DFT results

r2SCAN+rVV10 predicts that CaZr₂S₃ in P-3m1 has a density of 4.57 g/cm³, an energy above competing phases of 195 meV/atom, a cohesive energy of 5.80 eV/atom and a states at Fermi level of 0.35 per eV per atom.

HSE06+D3 predicts that KInS2 in R-3m has a calculated band gap of 3.22 eV.

r2SCAN's bands with HSE06's correction to the gap (without spin-orbit coupling) predicts that samarium oxysulfide in P-3m1 (temperature: 300, carriers: holes, doping: 19) (remark: 4f levels left out) has a calculated band gap of the bands used of 3.96 eV.

DFT-r2SCAN predicts that CaPtAl₂ in Cmcm has a share of sunlight that a flat surface absorbs of 41 %, a plasmonic quality −ε1/ε2 at 532 nm of 0.00, a reflectance at 532 nm of 45 %, a transmittance of daylight through a film 10 nm thick of 38 % and a contrast of the reflectance between polarisations at 532 nm of 4 points.

r2SCAN, from the optical spectrum predicts that Cu₄Be₃Al in Im-3m has a plasma energy of the free electrons of 8.80 eV.

DFT-r2SCAN predicts that Lu₃Y₂Ge₃ in P6₃/mcm has a net moment of 0.00 μB/atom.

DFT-r2SCAN gives LiYAl2 in Fm-3m a net moment of 0.00 μB/atom.

DFT-r2SCAN gives Li₇Pd₄Ga₅ in P-43m a share of sunlight that a flat surface absorbs of 20 %, a plasmonic quality −ε1/ε2 at 633 nm of 2.36, a reflectance at 633 nm of 82 %, a transmittance of daylight through a film 10 nm thick of 46 %, a contrast of the reflectance between polarisations at 633 nm of 0 points and a ratio of the second-greatest to the greatest of the three principal plasma energies of 1.

DFT-r2SCAN gives K₃Cu₂S₃ in P-62m a resistivity at 300 K of a square wire 8 nm wide in r2SCAN of 61.0 μΩ cm.

DFT-r2SCAN predicts that Cu₉P in Cmmm has a density of 8.65 g/cm³, a cohesive energy of 3.84 eV/atom and a states at Fermi level of 0.304 per eV per atom.

DFT-PBEsol gives KNa2S in P-3m1 a resistivity at 300 K of a square wire 8 nm wide of 35.0 μΩ cm.

DFT-r2SCAN predicts that Nb₂FeB₂ in P4/mbm has a net moment of 0.00 μB/atom.

DFT-HSE06 gives Ba₇Ga₂(PO₄)₆ in R3 a calculated band gap of 6.39 eV.

DFT-HSE06 predicts that LiZn₃SbSe₂ in Imm2 has a net moment of 0.00 μB/atom.

DFT-r2SCAN gives Al₂UO₆ in P-31m (temperature: 300) a lattice thermal conductivity in its best direction at 300 K by the Boltzmann equation in r2SCAN of 22.18 W/(m K), a lattice thermal conductivity in its worst direction at 300 K by the Boltzmann equation in r2SCAN of 21.79 W/(m K), a ratio of the best direction's lattice thermal conductivity to the worst's at 300 K by the Boltzmann equation in r2SCAN of 1.02, a mean lattice thermal conductivity with one isotope of each element at 300 K by the Boltzmann equation in r2SCAN of 21.95 W/(m K), a mean width of the phonons, as a share of their frequency, at 300 K by the Boltzmann equation in r2SCAN of 0.9 % and a share of the lattice thermal conductivity that is tunnelling between modes at 300 K by the Boltzmann equation in r2SCAN of 2 %.

DFT-r2SCAN predicts that RhTaO₄ in I4₁md has an electronic permittivity by r2SCAN of 7.59.